Task: estimate the r2SCAN+rVV10 result for the reaction F* + Hf(MeCp)2Me(OMe) → OMe* + Hf(MeCp)2MeF (Hf(MeCp)2Me(OMe) = methoxo(methyl)bis(methylcyclopentadienyl)hafnium) on Si$_{3}$N$_{4}$ (amorphous, 4.3 F and 4.3 NH per nm² of surface) (supercell area of 1.16 nm²) (remark: one patch of a glass that a learned potential made; the slab has a lower form).
Answer: Hf–F separation at the saddle point for the bond that forms 2.01 Å, O–Si separation at the saddle point for the bond that forms 1.69 Å, F–Si separation at the saddle point for the bond that breaks 2.40 Å and lower limit of the transition-state imaginary frequency 58 cm⁻¹

Task: estimate the r2SCAN+rVV10 result for the reaction F* + Hf(MeCp)2Me(OMe) → Me* + Hf(MeCp)2F(OMe) (Hf(MeCp)2Me(OMe) = methoxo(methyl)bis(methylcyclopentadienyl)hafnium) on amorphous SiO2 with 4.1 F per nm² (1.45 nm² cell) (remark: one patch of a glass that a learned potential made; the slab has a lower form).
Answer: Hf–F separation at the saddle point for the bond that forms 3.08 Å, C–Si separation at the saddle point for the bond that forms 2.25 Å, F–Si separation at the saddle point for the bond that breaks 1.62 Å and lower limit of the transition-state imaginary frequency 126 cm⁻¹

Task: estimate the r2SCAN+rVV10 result for the reaction F* + HfCl4 → Cl* + HfFCl3 on amorphous HfO2 with 6.7 F per nm² (1.19 nm² cell) (remark: one patch of a glass that a learned potential made; the saddle may be that of another motion; the slab has a lower form).
Answer: Hf–F separation at the saddle point for the bond that forms 2.05 Å, Cl–Hf separation at the saddle point for the bond that forms 2.37 Å, Hf–Cl separation at the saddle point for the bond that breaks 3.73 Å and lower limit of the transition-state imaginary frequency 17 cm⁻¹